First-principles data

Compound, Symmetry, System, Theory, Remark, Result, expt.
HoAl3(BO3)4 (holmium aluminum borate), #155, -, GGA-PBE, 4f moments left out, net spin moment 0.00 Bohr magnetons per atom, -
ScPtB2, #62, -, r2SCAN meta-GGA, -, net spin moment 0.00 Bohr magnetons per atom, -
UNbN2, #166, -, r2SCAN meta-GGA, -, cell volume per atom 12.5 Å^3/atom, -
KB5O7(OH)2·H2O, #14, gap: HSE06, the Bethe-Salpeter equation (on r2SCAN's bands), -, S1 exciton binding energy (BSE) 1.635 eV; energy of the first bright exciton relative to the lowest singlet exciton 378 meV; offset above S1 of the lowest singlet exciton that is not optically dark 5 meV; total oscillator strength of the lowest bright exciton 0.20 per nm³; first bright exciton's oscillator strength in its most strongly absorbed polarisation 0.6 per nm³; singlet–triplet energy gap ΔEST 312.4 meV, -
KCu2O4, #69, -, r2SCAN meta-GGA, -, net spin moment 0.14 Bohr magnetons per atom, -
KTlBr2, #38, -, r2SCAN+rVV10, -, heat of formation -1.45 eV per atom, -
tetragonal nickel chromite, -, "double counting: following, kelvin: 600", "PBEsol+DMFT at 600 K, paramagnetic", -, energy gap from paramagnetic DMFT 2.5 eV; maximum single-axis long-lived local moment of the paramagnetic phase from DMFT 2.9 Bohr magnetons; largest single-axis instantaneous local moment from dynamical mean-field theory 3.05 Bohr magnetons, "NiCr2O4 (spinel, Fd-3m): optical gap = 1.8 eV (ceramic, 298 K, direct-transition plot, UV-Vis absorption)"
Li3Ag2F10, Cmm2, -, r2SCAN meta-GGA, -, heat of formation -1.87 eV per atom, -